Simulation summary

r²SCAN gives a Zn atom (with a share of the trapped electrons; neighbours O at 1.89, 1.98 and 2.48 Å; nearest metal Ga at 2.30 Å; 4.29 Å from the defect) at an O vacancy holding one H (charge -1; as H on metal; the missing O was bonded to 3 Ga; nearest metals Ga at 1.5 Å, Ga at 2.0 Å, Zn at 2.7 Å, Ga at 2.8 Å and Zn at 3.4 Å) in gallium zinc oxide (amorphous, 2 Ga per 1 Zn) (remark: such values missed their lab check; a learned potential made the glass; metals trap two of the electrons; the sign means little, as η is near 1) a quadrupole coupling C_Q of ⁶⁷Zn of 42.2 MHz and a field-gradient asymmetry η of 1.
r2SCAN+rVV10 gives the etch step (*Ge)(*Si)(*SiH)GeH + H2O(g) → (*Ge)(*Si)GeH(OH) + *SiH2 (H2O breaking the Ge-Si dimer bond) on H-terminated Si0.5Ge0.5(100)-(2×1) with one H per dimer atom (at the Ge that starts bonded to H at 1.54, Si at 2.40, Si at 2.46 and Ge at 2.44 Å, whose 2.46 Å bond breaks, 1.22 nm² cell) (remark: one random arrangement of the alloy) a Ge-O distance at the transition state (a bond that the reaction forms) of 2.17 Å, a Si-H distance at the transition state (a bond that the reaction forms) of 2.30 Å, a O-H distance at the transition state (a bond that the reaction breaks) of 1.00 Å and a Ge-Si distance at the transition state (a bond that the reaction breaks) of 3.28 Å.
PBEsol ΔSCF on r2SCAN+rVV10 geometries predicts that an N atom (bonded to 2 C and Sn, and to Ta of the surface; one of 2 alike) of intact adsorbed Sn(NMe2)4 on bare cubic TaN(100), distorted (coverage 0.65 per nm²) (remark: not checked against measurements; the thin slab distorts; the surface is metastable, as it has a lower form; the slab is probably too thin, so it may be 0.4 eV off; at best metastable, as a reacted form is lower) has a core-level N 1s binding-energy shift (relative to N bonded to 2 C and Sn in gaseous Sn(NMe2)4, after adding the adsorbate-free surface's work function) of -0.51 eV.
DD-PBE0 on HSE06 geometries predicts that the Cr_{Ti} defect in anatase (titanium dioxide) (charge +2, spin 1, about Cs symmetry, nucleus: Cr with 6 O at 1.62 to 2.06 Å, part of the defect and with the most spin) (remark: not checked against measurements; a lower, rearranged state exists; the ground state is unsure) has a quadrupole coupling eQVzz/h of ⁵³Cr of -16.3 MHz.